HSE06 gives near-interface Ti_Al in an a-Al₂O₃/a-InGa₃Zn₂O₈ stack (0.0 Å into the amorphous InGa3Zn2O8 from interface 1, at a site bonded to 5 O) (remark: one site in one model; this method missed its lab check) an isotropic Ti-47 hyperfine coupling of the atom with the most spin (charge state 0) of 22.9 MHz.